DFT results

Formula & Case & Theory & Remark & log10(R_W(110)/R_SiO₂) for uptake at 150 °C \\
\hline
bare tungsten(110) versus amorphous SiO₂, OH coverage 4.1 nm⁻² & initial uptake of methoxo(methyl)bis(methylcyclopentadienyl)hafnium after the inhibitor (dimethylamino)trimethylsilane (100 Pa; a layer with a one-molecule gap in each cell wherever it stays), precursor gas at 10 Pa & transition-state theory on rev-vdW-DF2//r2SCAN+rVV10 (no better than guessing on published processes) & this method missed its lab check on sticking probabilities; first steps on ideal surfaces, not a film's selectivity; one patch of a glass that a learned potential made; the reference surface relaxed to a lower form; the slab has a lower form; this approach missed its lab check on selectivity; uptake on SiO2 may be too high; uptake on W(110) is rough & 9.3 \\